[r²SCAN+rVV10] gallium silicon tungsten oxide glass (Ga0.52Si0.28W0.2O1.94) (remark: a learned potential made the glass; the cells have voids): electronic dielectric constant = 2.86, static dielectric constant = 7.63